First-principles data

According to DFT-HSE06, F on O's site next to a vacancy of Sc in cubic Sc2O3 in Ia-3 (in its lowest form at each charge) (remark: not checked against measurements) has a lowest principal elastic dipole moment at charge -2 and E_F = E_v (positive sign: defect expands the lattice) of 5.5 eV, a middle principal elastic dipole moment at charge -2, Fermi level at VBM (sign convention: positive expands the crystal) of 7.7 eV and a largest elastic dipole eigenvalue at charge -2, Fermi energy at the valence-band maximum (positive if the lattice expands) of 13.9 eV.